First-principles data

Within r2SCAN meta-GGA, the (10-13) surface of trigonal CaTi2N3 (space group P-3m1, trigonal) is found to have a work function φ of 2.42 eV.
Within r2SCAN meta-GGA, the (010) surface of TaZnAl (space group Amm2) is found to have a work function φ of 4.48 eV.
The (112) surface of tetragonal LaAg2Al2 (space group P4/nmm, tetragonal) was studied in r2SCAN meta-GGA, where its work function φ equals 3.70 eV.
The (101) surface of orthorhombic Sc3SbS (space group Pnma, orthorhombic) was studied in r²SCAN+rVV10, where its work function φ equals 3.22 eV.
The (0001) surface of Ho5Tl4 (space group P63/mcm) was studied in GGA-PBEsol, where its work function φ equals 3.19 eV.
Within r2SCAN meta-GGA, the (010) surface of BaIrIn2 (space group Cmcm) is found to have a work function φ of 1.98 eV.
Within r²SCAN+U+rVV10, the (11-22) surface of trigonal CrTi2O6 (space group P-31m, trigonal) is found to have a work function φ of 6.41 eV.
The (20-21) surface of hexagonal Fe3InGe2 (space group P6/mmm, hexagonal) was studied in r2SCAN meta-GGA, where its work function φ equals 4.31 eV.
The (10-17) surface of rhombohedral Sn4As3 (space group R-3m, rhombohedral) was studied in r2SCAN meta-GGA, where its work function φ equals 4.21 eV.
Within r2SCAN meta-GGA, the (201) surface of monoclinic Zr2V2C3 (space group C2/m, monoclinic) is found to have a work function φ of 3.71 eV.
The (001) surface of monoclinic Bi3AsTe2 (space group C2/c, monoclinic) was studied in r²SCAN+rVV10, where its work function φ equals 4.09 eV.
Within r2SCAN meta-GGA, the (001) surface of tetragonal Ti2Ru (space group I4/mmm, tetragonal) is found to have a work function φ of 3.93 eV.
The (100) surface of ScNi4Zn (space group F-43m) (no spin) was studied in r2SCAN meta-GGA, where its work function φ equals 4.61 eV.
Within r2SCAN meta-GGA, the (100) surface of orthorhombic BaPdAl (space group Pbcm, orthorhombic) is found to have a work function φ of 2.14 eV.
Within r2SCAN meta-GGA, the (21-30) surface of W2Ni3Si Laves phase is found to have a work function φ of 4.57 eV.
The (310) surface of cubic W (space group Pm-3n, cubic) was studied in r2SCAN meta-GGA, where its work function φ equals 4.50 eV. In the lab, W (Im-3m) shows a work function of 4.5 eV ((310) face, cold field emitter).
Within r2SCAN meta-GGA, the (111) surface of Y5Ru2 (space group C2/c) is found to have a work function φ of 2.75 eV.
Within r²SCAN+rVV10, the (121) surface of orthorhombic La2AlGe2 (space group Immm, orthorhombic) is found to have a work function φ of 3.15 eV.
The (110) surface of Zr2Ta3Ge4 (space group Pnma) was studied in r2SCAN meta-GGA, where its work function φ equals 4.04 eV.
The (100) surface of monoclinic RhBiSb (space group P21/c, monoclinic) was studied in r2SCAN meta-GGA, where its work function φ equals 4.46 eV.
Within r2SCAN meta-GGA, the (0001) surface of rhombohedral La2N (space group R-3m, rhombohedral) is found to have a work function φ of 3.52 eV.
The (210) surface of cubic ordered Nb3In0.5Al0.5 (space group Pm-3, cubic) was studied in r2SCAN meta-GGA, where its work function φ equals 3.99 eV.
The (10-1) surface of monoclinic ScTi5N6 (space group C2/m, monoclinic) was studied in r2SCAN meta-GGA, where its work function φ equals 2.58 eV.
Within r2SCAN meta-GGA, the (015) surface of RhPt2 (space group Immm) is found to have a work function φ of 5.18 eV.
Within r²SCAN+rVV10, the (001) surface of Ba2TaS4 (space group I4/mmm) is found to have a work function φ of 2.84 eV.
Within r2SCAN meta-GGA, the (001) surface of tetragonal Pd6CuZn2 (space group P42/mnm, tetragonal) is found to have a work function φ of 4.77 eV.
Within r²SCAN+rVV10, the (113) surface of tetragonal Ni4Be3Ge (space group P4/mmm, tetragonal) (NSP calculation) is found to have a work function φ of 4.88 eV.
The (331) surface of D03 LaMg3 was studied in r²SCAN+rVV10, where its work function φ equals 3.18 eV.
The (100) surface of monoclinic Nd2NiRu (space group P21/m, monoclinic) (NSP calculation) was studied in r2SCAN meta-GGA, where its work function φ equals 2.64 eV.
The (111) surface of tetragonal ThSbSe (space group P4/nmm, tetragonal) was studied in r2SCAN meta-GGA, where its work function φ equals 3.24 eV.
Within r²SCAN+rVV10, the (10-1) surface of monoclinic TiTe3 (space group P21/m, monoclinic) is found to have a work function φ of 4.59 eV.
The (10-10) surface of NiAs-type TiS was studied in GGA-PBEsol, where its work function φ equals 4.02 eV.